Computed values

GeO2 in C2/m
functional: B3LYP, of the electrons alone, at long wavelengths
birefringence: 0.188
refractive index: 1.753
expt.: GeO2 (hexagonal, P3121): size of the birefringence = 0.04; GeO2 (quartz, P3121): refractive index = 1.735

FeAsSe in P21/c
functional: r2SCAN+rVV10
bulk modulus: 137 GPa

ZrOsSb in F-43m, (111) surface
functional: DFT (r2SCAN)
surface energy: 1.39 J/m2

rhombohedral IPd6Rb7Se12 in R3m
functional: hybrid DFT (HSE06)
formation energy: -0.84 eV/atom

orthorhombic AgAs2GaK2 in Ibam
functional: DD-r2SCANH with spin-orbit coupling
excess of the least direct gap over the band gap by DD-r2SCANH: 0.00 eV

Zr in Fm-3m, no spin
functional: DFT (r2SCAN)
density: 6.49 g/cm³
cohesive energy: 5.61 eV/atom
states at Fermi level: 1.431 per eV per atom
expt.: Zr (α, P63/mmc): cohesive energy = 141.6 kcal/mol (standard sublimation enthalpy); Zr (α, hcp, P63/mmc): density = 6.5 g/cm³ (298 K)

monoclinic Mg16Ni21O40 in C2/m, temperature: 300
functional: r2SCAN+U
remark: without scattering by spins
mean lattice thermal conductivity with one isotope of each element at 300 K by the Boltzmann equation in r2SCAN+U: 12.19 W/(m K)

tetragonal BaLa2N6 in I4/mmm
functional: DFT (r2SCAN)
volume: 15.7 Å³/atom